Calculated properties

r²SCAN molecular dynamics gives the recoil ejection of N from the surface of β-Si<sub>3</sub>N<sub>4</sub>(10-10) slab carrying 4.5 NH<sub>2</sub> and 4.5 NH per square nanometer (N atom 2.70 Å below the topmost atom, with 3 N-Si bonds to the surface, 17.59 eV recoil along the outward surface normal, 1.32 nm² cell, 0 K, single trajectory) a force pulling the N back (at 47.71 fs) of 0.20 eV/Å, a force pulling the N back (at 59.71 fs) of 0.07 eV/Å and a force pulling the N back (at 71.71 fs) of 0.04 eV/Å.